[hybrid DFT (HSE06)] monoclinic WSe3O12 (space group C2), -1% uniaxial strain along [001]: V/N = 9 Å³/atom
[DFT (PBEsol)] orthorhombic HCdOF (space group Pmn2_1): enthalpy of formation = -1.6 eV/atom
[LDA+SOC] trigonal Hf2TiSSe5 (space group P3m1): electronic density of states near the Fermi level (within about 0.2 eV) = 0.159 states/eV per atom
[DFT (PBEsol)] Pt5Ni2 (space group I4/mmm), +0.5% uniaxial strain along [110]: magnetic moment per atom = 0.2 μB per atom
[DFT (r2SCAN)] orthorhombic Nb3VO8 (space group Pmmm), -1.6% uniaxial strain along [100]: cell length a = 2.964 angstrom, unit-cell parameter b = 6.774 angstrom, c-axis lattice parameter = 6.846 angstrom, density = 5.529 g/cm^3, average nearest-neighbor distance = 1.995 angstrom, shortest Nb nearest-neighbour distance = 1.985 angstrom
[DFT (r2SCAN)] post-perovskite magnesium metagermanate, +0.5% biaxial strain in the (001) plane: maximum first-shell Ge–neighbour separation r_max = 1.917 angstrom, relative change in the (001) interplanar spacing = -0.203 %
[DFT (LDA)] orthorhombic BeCu2SnSe4 (space group Ama2): electronic density of states near the Fermi level (within about 0.4 eV) = 0.349 states/eV per atom
[mBEEF] tetragonal Ca3Fe2O5I2 (space group I4/mmm) (remark: doubtful: it includes the strain energy of another functional's geometry): enthalpy of formation = -2.2 eV/atom